Calculated properties

r2SCAN+rVV10 predicts that the (100) facet of orthorhombic Tl2Li2GeTe4 [Fmm2, #42] has a surface energy per unit area of 0.28 J/m^2.